According to r2SCAN+D4, SiS (space group Cmcm) has an energy above competing phases of 580 meV/atom.

According to DFT (r2SCAN), CsCl-type RuHf (species: O2) has an energy given off on taking up O2 of 9.68 eV per molecule and a mass that the first step takes up as O2 of 11.4 %.

According to DFT (r2SCAN), Zn11Mn3 (space group Immm, orthorhombic) has a formation energy of -0.03 eV/atom.

According to DFT (r2SCAN), CaAlB4 (space group Cmmm) has a shear modulus of 145 GPa and a Young's modulus of 336 GPa.

At the r2SCAN+U level, orthorhombic FeLuO3 shows a net magnetic moment of 0.00 μB/atom. In the lab, it shows a saturation moment per atom of 0.0108 μB (orthoferrite, in a saturating field, weak ferromagnetic moment of canted antiferromagnet).

At the G0W0 from r2SCAN (with r2SCAN's spin-orbit coupling added) level, CdMg4Se5 (space group P3m1, trigonal) shows a calculated excess of the least direct gap over the band gap by G0W0 with spin-orbit coupling of 0.00 eV.

According to r2SCAN+rVV10, IrY2Te (space group R-3m, rhombohedral) has a volume of 26.2 Å³/atom.

According to DFT (r2SCAN), the (110) surface plane of RhNiAs (space group P4/nmm, tetragonal) (non-spin-polarized) has a surface energy of 1.46 J/m2.